First-principles data

With DFT (r2SCAN), we obtain for low-temperature Mg₂NiH₄ (remark: without LO-TO splitting) an ω_max(Γ) of 1816 1/cm.
Calculations on Zr₂CSb (space group P6₃/mmc) with PBEsol + SOC yield an energy below which phonons contribute half of the electrical resistivity at 77 K of 13 meV.
Calculations on gamma-TeO2 (space group P212121) with DFT (r2SCAN) yield an average linear thermal expansion coefficient at 100 K of 11.5 ppm/K, an average linear thermal expansion coefficient at 200 K of 15.3 ppm/K, an average linear thermal expansion coefficient at room temperature of 16.9 ppm/K, an average linear thermal expansion coefficient at 400 K of 17.6 ppm/K and an average linear thermal expansion coefficient at 500 K of 18.0 ppm/K. Experiment gives TeO2 (amorphous) a linear thermal expansion coefficient of 15.5 10⁻⁶/K (glass, below glass transition).
With r2SCAN+U, we obtain for FeMoO4F (space group P4/nmm) (remark: has imaginary modes) a min. phonon freq. (imag. as negative) of -66 1/cm and a maximum phonon wavenumber of 986 1/cm.
With r2SCAN+rVV10, we obtain for Ba₂ScGaS₅ (space group Cmc2₁) (absolute temperature 600 K) a κ_L,a of 2.4 W/(m·K), a phonon thermal conductivity along b of 0.79 W/(m·K) and a LTC along the c-axis of 1.1 W/(m·K).
Calculations on TaH (space group Cccm) with DFT (r2SCAN) yield a N(E_F) with SOC of 0.21 per eV per atom and a SOC-corrected cohesive energy of 5.14 eV/atom.
With HSE06 + SOC, we obtain for mobile holes (h⁺) in Sn₂IF₃ (space group Cmcm) a highest power factor normalised by the relaxation time at room temperature with a Seebeck coefficient of magnitude no less than 100 microvolts per K of 3.8 ×10¹⁰ W/(m K² s).
Calculations on alpha-ZrSi with DFT (r2SCAN) yield a dω_max/dP of 5.1 cm-1/GPa, a mode Grüneisen parameter γ of the highest optical phonon of 1.91, a lowest Grüneisen parameter among modes from 50 cm-1 upward of 1.0 and a bulk modulus (K) of 148 GPa.
Calculations on wurtzite-derived Mg₂PN₃ (absolute temperature 300 K) with DFT (r2SCAN) yield a phonon frequency below which 50% of the heat is carried of 102 1/cm and a phonon frequency below which 90% of the heat is carried of 271 1/cm.
With r2SCAN+U, we obtain for MnPO₄ (space group C2/c) a per-axis rms displacement of Mn atoms from equilibrium at 298 K of 0.071 Å, a per-axis rms displacement of P atoms from equilibrium at 298 K of 0.062 Å and a per-axis rms displacement of O atoms from equilibrium at 298 K of 0.082 Å.
Calculations on electron carriers in spinel Zr₃N₄ with HSE06 + SOC yield a S (600 K, doping 1e+18 cm⁻³) of -516 uV/K, a S (600 K, doping 1e+19 cm⁻³) of -320 uV/K and a S (600 K, doping 1e+20 cm⁻³) of -143 uV/K.
With DFT (r2SCAN), we obtain for BiAuO₂ (space group P2₁/m) (remark: without LO-TO splitting) an ω_max(Γ) of 611 1/cm.